Calculated properties

BLYP gives CoNiSi2 (P21, monoclinic) (remark: doubtful: the average over energy may be far from the value at the Fermi level itself, and can even change the other way) an average DOS within approximately ±0.2 eV of the Fermi level of 0.402 states/eV per atom.
DFT (r2SCAN) predicts that AsTeY (Pnma, orthorhombic) (shear strain of +1.5% between the [001] and [100] directions) (remark: doubtful: the cells may differ in a second way, such as a distortion that only some of them made, so their differences needn't come from the stated change) has an energy difference ΔE with respect to the unstrained lattice of 0.566 meV/atom and a shear stress of -0.049 GPa.
DFT-PBEsol predicts that Bi2MgSi (P4/mmm, tetragonal) has an average DOS within approximately ±0.2 eV of the Fermi level of 0.541 states/eV per atom and a ⟨v_F⟩ of 8.718 10⁵ m/s.
hybrid DFT (HSE06) gives MgZn2HgSe4 (Aem2) an energy per atom referenced to the I-4 atomic arrangement of 0.321 meV/atom.
PET-OMat-S (machine-learned potential) gives PdSiZr (Pnma, orthorhombic) a formation energy of -1.0 eV/atom.
MS-B86bl gives AsCl6Cs (F-43m, cubic) (remark: doubtful) a reciprocal of the direction-averaged inverse hole effective mass of 5.515 m_0.
SCAN predicts that Au8NbW (P4/m, tetragonal) has an average DOS within approximately ±0.2 eV of the Fermi level of 0.854 states/eV per atom.
GFN1-xTB (tight binding) gives 4H-SiC (P63mc) a reciprocal of the direction-averaged inverse hole effective mass of 1.051 m_0. In experiments on it, the hole mass is 1 m_e (4H, density-of-states).
DFT (r2SCAN) predicts that CaO8S2Sr (R-3, rhombohedral) (-1.6% strain applied along the [0001] axis) has an atomic volume of 13 Å³ per atom.
OFR2 predicts that MoPtSi (Cmmm, orthorhombic) (remark: doubtful: it includes the strain energy of another functional's geometry) has a formation energy of -0.2 eV/atom.
AM05 gives Na3PSe4 (Pmn21, orthorhombic) (cell parameters taken from Ag3PSe4) a calculated VBM–CBM gap of 1.3 eV.
DFT (LDA) predicts that AlMnNb (P63/mmc, hexagonal) has a formation energy of -0.1 eV/atom.
MACE-MPA-0 (machine-learned potential) gives Hf2Pt3Ru3 (Pmmm, orthorhombic) an incompressibility of 232 GPa.
DFT-PBEsol predicts that Ag2CeN2 (P-3m1, trigonal) has an average DOS within approximately ±0.2 eV of the Fermi level of 0.176 states/eV per atom.
DFT (r2SCAN) predicts that Co3Cr2 (I4/mmm, tetragonal) (pressure: 5 GPa) (remark: doubtful) has a magnetization M of 0.5 Bohr magnetons per atom.
DFT-PBEsol predicts that CaHfO5Si (C2/c, monoclinic) (remark: doubtful) has a reciprocal of the direction-averaged inverse hole effective mass of 1.287 m_0.